## V3Ag2 [I4/mmm]
PBEsol results
remark: without LO-TO splitting
top zone-centre optical mode: 308 cm^-1

## Sn2PtS3Se3 [P3m1], +1% uniaxial strain along [1-100], other dimensions held
r2SCAN+D3(BJ) results
energy difference ΔE with respect to the unstrained lattice: 0.974 meV/atom
tension-positive uniaxial stress: 1.411 GPa

## Hf3TiPt6 [Amm2]
r2SCAN+rVV10 results
electronic density of states near the Fermi level (within about 0.2 eV): 0.473 states/eV per atom

## LuAlO3 [R3m], with the lattice vectors of BiAlO3
LDA results
calculated minimum direct band gap: 4.068 eV

## GaAlBP3 [Cm]
PET-OMAD-S (machine-learned potential) results
remark: without LO-TO splitting
top zone-centre optical mode: 682 cm^-1

## AlGaPbBr6 [R3]
rev-vdW-DF2 results
volume: 33.4 Å3/atom

## CoV [Pm-3m]
MS1 results
net magnetization: 1.00 μB/atom

## Ca2MnO3 [Immm], +3.6% uniaxial strain parallel to [010]
PBEsol results
volume: 12.7 Å3/atom

## Zr6FeCu5 [Immm]
PET-OMat-S (machine-learned potential) results
bulk modulus B_0: 119 GPa

## Cs2Li4MoO6 [P-3m1]
PBEsol results
remark: doubtful: the cell is unstable against strain in DFT
elastic modulus C11: 111.7 GPa
elastic modulus C12: 57.72 GPa
elastic modulus C13: 22.03 GPa
elastic modulus C33: 129.6 GPa
elastic modulus C44: -40.44 GPa

## C22H10Cl4N2 [P-1], pressure: 4 GPa
HSE06+D3(BJ) results
remark: doubtful
hole conductivity effective mass (directional harmonic mean): 1.448 m0

## Ba2TlNbO6 [I4/m]
rev-vdW-DF2 results
calculated band-gap energy: 2.16 eV

## RuNiPt6 [I4/mmm]
MACE-MPA-0 (machine-learned potential) results
remark: without LO-TO splitting
top zone-centre optical mode: 210 cm^-1

## Ba3Sn5 [Cmcm], biaxial ε_∥ = +1%, (001) plane
SG4 results
energy difference ΔE with respect to the unstrained lattice: 1.363 meV/atom
average in-plane stress (tensile positive): 0.725 GPa

## LaVGeN [P4/nmm]
PBEsol+DMFT results
calculated band-gap energy: 0.00 eV

## Ru6BSi2 [P-62m]
PBEsol+SOC results
electronic density of states near the Fermi level (within about 0.2 eV): 0.783 states/eV per atom

## IrS2 [R-3m]
r2SCAN+rVV10 results
Fermi velocity averaged over the Fermi surface: 2.899 10⁵ m/s

## MgIn2SnO6 [P-3m1]
evGW0@r2SCAN results
calculated band-gap energy: 1.79 eV

## La3FeO6 [Cmc21], spins ferromagnetic
WC results
maximum spin magnetic moment on a single atom: 3.688 μ_B

## Fe6GaGe [P-6m2]
revTPSS results
electronic density of states near the Fermi level (within about 0.2 eV): 0.578 states/eV per atom
spin polarization P close to the Fermi level: -26.30 %
maximum spin magnetic moment on a single atom: 2.279 μ_B

## CuSiO3 [R3c]
r2SCAN results
maximum spin magnetic moment on a single atom: 0.635 μ_B

## Co3Ni2AgIn2 [R3m], with the lattice vectors of Pd3Ni2AgIn2
BEEF-vdW results
net magnetization: 0.70 μB/atom

## CsRb2CdF5 [Immm], biaxial ε_∥ = -0.75%, (100) plane
HSE06+BSE results
binding energy of the lowest zero-momentum exciton: 1.296 eV
first bright exciton energy E_X: 5.539 eV
index of refraction at 589 nm (excitons included): 1.551

## Hf3Ir2PdZnIn2 [Amm2]
OFR2 results
calculated band-gap energy: 0.00 eV

## TiW2Al2 [P4/mbm]
SevenNet-l3i5 (machine-learned potential) results
remark: doubtful: it relaxed to a cell whose proportions differ from the given one's by over 8%
elastic modulus C44: 154.9 GPa
VRH Poisson's ratio: 0.292
aggregate compressional wave velocity V_P: 5.543 km s⁻¹
polycrystalline transverse sound velocity: 3.003 km s⁻¹
θ_D from elastic constants: 399.7 K

## CaZn2O3 [Immm]
PBEsol results
bulk modulus B_0: 135 GPa

## HfZrSi4C6 [Cm], biaxial ε_∥ = +1%, (001) plane
r2SCAN results
electron effective mass m*: 0.34 m0

## In2SSe2 [P-3m1]
RPA@r2SCAN results
enthalpy of formation: -0.66 eV per atom

## Mg3Y3RhCuZn [P-62c], under +3.38% shear between [1-100] and [11-20]
r2SCAN results
electronic density of states near the Fermi level (within about 0.4 eV): 0.677 states/eV per atom
energy difference ΔE with respect to the unstrained lattice: 1.823 meV/atom
shear stress component: 0.832 GPa

## C10H12As2O4 [P-1]
rVV10 results
G_H: 4.83 GPa
isotropic Young's modulus in the Voigt–Reuss–Hill (VRH) scheme: 12.94 GPa
VRH Poisson's ratio: 0.339

## SrMnAs [P4/nmm], pressure: 4.5 GPa
HSEsol results
remark: doubtful: it relaxed to a cell whose proportions differ from the given one's by over 8%
calculated band-gap energy: 0.00 eV

## MgRhZn2O6 [R3], at 5 GPa
WC results
electronic density of states near the Fermi level (within about 0.2 eV): 0.700 states/eV per atom